First-principles data

Within PBE+SOC, intermetallic TaTiAl2 (P4/mmm) (superlattice with 2/2 periodicity) is found to have an average DOS within approximately ±0.4 eV of the Fermi level of 0.645 states/eV per atom. Within PBE, the hafnium niobium boride HfNb3B8 (P6/mmm) is found to have an average DOS within approximately ±0.4 eV of the Fermi level of 0.303 states/eV per atom. AlB2-type zirconium diboride was studied in PW91, where its average DOS within approximately ±0.4 eV of the Fermi level equals 0.094 states/eV per atom. the hafnium titanium boride Hf2TiB6 (R-3m) was studied in PBEsol, where its average DOS within approximately ±0.4 eV of the Fermi level equals 0.109 states/eV per atom, its isotropic shear modulus μ (Hill approximation) equals 255.3 GPa, its VRH-averaged elastic modulus E equals 579.1 GPa, its maximum zone-centre phonon frequency ω_max of the modelled cell equals 850.9 cm⁻¹, its formation energy referenced to the P6/mmm phases of TiB2 and HfB2 equals 23.62 meV/atom and its polycrystalline Poisson's ratio ν (Hill average) equals 0.134.